DFT results

- wurtzite AlN (P63mc), Pt on Al's site, charge -1, spin 1, about Cs symmetry, nucleus: Al with 4 N at 1.89 to 1.90 Å, 4.95 Å from the atom with the most spin: r2SCAN on HSE06 geometries quadrupole coupling eQVzz/h of ²⁷Al 1.34 MHz, net spin on the atom (in its Voronoi cell) 0.007 electrons
- corundum (aluminium oxide), nearest-neighbor F_O–Y_Al pair, charge 0, spin 1/2, about C1 symmetry, nucleus: Al with 5 O at 1.78 to 2.11 Å, 2.73 Å from the atom with the most spin: r2SCAN on HSE06 geometries (remark: this charge is never the stable one) quadrupole coupling eQVzz/h of ²⁷Al -13.2 MHz, net spin on the atom (in its Voronoi cell) 0.300 electrons